Bi1 In3 Se1 (P2_1/m) was studied in r²SCAN+rVV10, where its shear modulus equals 16 GPa and its Young's modulus equals 40 GPa.

Within r²SCAN, a neutral N vacancy in Hf3 N4 Na1 (P6_3/mmc) (N-rich) is found to have a formation energy of 3.7 eV.